At the r2SCAN+rVV10 level, a short-circuited TaN(111)/Al0.67Sc0.33N(0001)/TaN(111) capacitor with a wurtzite film and Ta-terminated electrodes (8 cation planes thick, ordered alloy with zigzag chains of the rarer cation, rock-salt TaN strained to fit the film, abrupt single-domain model, polarized from bottom to top, with one N moved from the film's outermost layer into the electrode at the bottom interface, one per 55 Å², neutral cell, planes counted from the interface that the polarization points away from) (remark: not checked against measurements; the electrode is strained by up to 5.4%; an electrode reconstructed) shows a density of states at the Fermi level in cation plane 1 of 0.036 per eV per cation, a density of states at the Fermi level in cation plane 2 of 0.0033 per eV per cation, a density of states at the Fermi level in cation plane 3 of 0.00043 per eV per cation, a density of states at the Fermi level in cation plane 4 of 7.9e-05 per eV per cation, a density of states at the Fermi level in cation plane 5 of 0.00017 per eV per cation and a density of states at the Fermi level in cation plane 6 of 0.0011 per eV per cation.
According to r2SCAN+rVV10, a shorted capacitor of polar (Pca21) HfO2 (111) between Ag(111) electrodes (6 cation planes thick, fcc Ag strained to fit the film, abrupt single-domain model, polarization counted from cubic fluorite, planes counted from the interface that the polarization points away from) (remark: not checked against measurements; the electrode is strained by up to 7.0%; an electrode reconstructed) has a density of states at the Fermi level in cation plane 1 of 0.022 per eV per cation, a density of states at the Fermi level in cation plane 2 of 0.0012 per eV per cation, a density of states at the Fermi level in cation plane 3 of 8.2e-05 per eV per cation, a density of states at the Fermi level in cation plane 4 of 0.00021 per eV per cation, a density of states at the Fermi level in cation plane 5 of 0.0045 per eV per cation and a density of states at the Fermi level in cation plane 6 of 0.081 per eV per cation.
At the r2SCAN+rVV10 level, an MFM capacitor at 0 V (ferroelectric: Pca21 Hf0.5Zr0.5O2 (111), both electrodes: Ir (111)) (6 cation planes thick, ordered alloy, fcc Ir strained to fit the film, abrupt single-domain model, polarization counted from cubic fluorite, with 1/2 O removed and 1/2 F added for each outermost cation at its top interface, polarized away from the top interface, planes counted from the interface that the polarization points away from) (remark: not checked against measurements) shows a density of states at the Fermi level in cation plane 1 of 0.052 per eV per cation, a density of states at the Fermi level in cation plane 2 of 0.0027 per eV per cation, a density of states at the Fermi level in cation plane 3 of 0.00013 per eV per cation, a density of states at the Fermi level in cation plane 4 of 0.00017 per eV per cation, a density of states at the Fermi level in cation plane 5 of 0.0038 per eV per cation and a density of states at the Fermi level in cation plane 6 of 0.067 per eV per cation.
At the r2SCAN+rVV10 level, a short-circuited TaC(111)/Zn0.67Mg0.33O(0001)/TaC(111) capacitor with a wurtzite film and Ta-terminated electrodes (N = 8 cation planes, ordered alloy, minority cation in zigzag chains, rock-salt TaC strained to the film, single domain, planes counted from the interface the polarization is directed away from) (remark: not checked against measurements; an interface reacted) shows a density of states at the Fermi level in cation plane 1 of 0.047 per eV per cation, a density of states at the Fermi level in cation plane 2 of 0.0023 per eV per cation, a density of states at the Fermi level in cation plane 3 of 0.00030 per eV per cation, a density of states at the Fermi level in cation plane 4 of 9e-05 per eV per cation, a density of states at the Fermi level in cation plane 5 of 0.00020 per eV per cation and a density of states at the Fermi level in cation plane 6 of 0.00079 per eV per cation.
According to r2SCAN+rVV10, a wurtzite AlN(0001) capacitor with shorted RhAl(110) electrodes (8 cation planes thick, CsCl-type RhAl strained to fit the film, abrupt single-domain model, polarized from bottom to top, with one N moved from the film's outermost layer into the electrode at the top interface, one per 83 Å², neutral cell, planes counted from the interface that the polarization points away from) (remark: not checked against measurements; the electrode is strained by up to 6.4%) has a density of states at the Fermi level in cation plane 1 of 0.0051 per eV per cation, a density of states at the Fermi level in cation plane 2 of 0.00090 per eV per cation, a density of states at the Fermi level in cation plane 3 of 8.6e-05 per eV per cation, a density of states at the Fermi level in cation plane 4 of 1.5e-05 per eV per cation, a density of states at the Fermi level in cation plane 5 of 4.5e-05 per eV per cation and a density of states at the Fermi level in cation plane 6 of 0.00048 per eV per cation.
According to r2SCAN+rVV10, an orthorhombic (Pca2_1) Hf0.5Zr0.5O2(001) ferroelectric capacitor with Nb-terminated NbN(111) electrodes at zero bias (8 cation planes thick, ordered alloy, rock-salt NbN strained to fit the film, abrupt single-domain model, polarization counted from cubic fluorite, polarized from bottom to top, with one O moved from the film's outermost layer into the electrode at the top interface, one per 79 Å², neutral cell, planes counted from the interface that the polarization points away from) (remark: not checked against measurements; an electrode reconstructed) has a density of states at the Fermi level in cation plane 1 of 0.21 per eV per cation, a density of states at the Fermi level in cation plane 2 of 0.013 per eV per cation, a density of states at the Fermi level in cation plane 3 of 0.0013 per eV per cation, a density of states at the Fermi level in cation plane 4 of 0.00013 per eV per cation, a density of states at the Fermi level in cation plane 5 of 0.00025 per eV per cation and a density of states at the Fermi level in cation plane 6 of 0.0027 per eV per cation.
According to r2SCAN+rVV10, a shorted capacitor of wurtzite Al0.67Sc0.33N (0001) between Ti-ended TiN(111) electrodes (8 cation planes thick, ordered alloy with zigzag chains of the rarer cation, rock-salt TiN strained to fit the film, abrupt single-domain model, polarized from bottom to top, with one N vacancy in the layer of cation plane 3 from the bottom, one per 55 Å², neutral cell, planes counted from the interface that the polarization points away from) (remark: not checked against measurements; the electrode is strained by up to 5.6%) has a density of states at the Fermi level in cation plane 1 of 0.052 per eV per cation, a density of states at the Fermi level in cation plane 2 of 0.017 per eV per cation, a density of states at the Fermi level in cation plane 3 of 0.0040 per eV per cation, a density of states at the Fermi level in cation plane 4 of 0.00023 per eV per cation, a density of states at the Fermi level in cation plane 5 of 0.00019 per eV per cation and a density of states at the Fermi level in cation plane 6 of 0.00087 per eV per cation.
At the r2SCAN+rVV10 level, a zero-bias MIM junction of FE Hf0.5Zr0.5O2(001) (Pca2_1) with Zr(0001) on both sides (8 cation planes thick, ordered alloy, hcp Zr strained to fit the film, abrupt single-domain model, polarization counted from cubic fluorite, polarized from bottom to top, with one O moved from the film's outermost layer into the electrode at the top interface, one per 79 Å², neutral cell, planes counted from the interface that the polarization points away from) (remark: not checked against measurements; the electrode is strained by up to 6.6%; an electrode reconstructed) shows a density of states at the Fermi level in cation plane 1 of 0.21 per eV per cation, a density of states at the Fermi level in cation plane 2 of 0.0094 per eV per cation, a density of states at the Fermi level in cation plane 3 of 0.00080 per eV per cation, a density of states at the Fermi level in cation plane 4 of 0.00013 per eV per cation, a density of states at the Fermi level in cation plane 5 of 0.00027 per eV per cation and a density of states at the Fermi level in cation plane 6 of 0.0033 per eV per cation.
At the r2SCAN+rVV10 level, a shorted capacitor of polar (Pca21) Hf0.5Zr0.5O2 (001) between Ta-ended TaN(111) electrodes (8 cation planes thick, ordered alloy, rock-salt TaN strained to fit the film, abrupt single-domain model, polarization counted from cubic fluorite, with 1/2 O removed and 1/2 N added for each outermost cation at its top interface, polarized toward the top interface, planes counted from the interface that the polarization points away from) (remark: not checked against measurements; an electrode reconstructed) shows a density of states at the Fermi level in cation plane 1 of 0.27 per eV per cation, a density of states at the Fermi level in cation plane 2 of 0.015 per eV per cation, a density of states at the Fermi level in cation plane 3 of 0.0019 per eV per cation, a density of states at the Fermi level in cation plane 4 of 0.00067 per eV per cation, a density of states at the Fermi level in cation plane 5 of 0.0032 per eV per cation and a density of states at the Fermi level in cation plane 6 of 0.033 per eV per cation.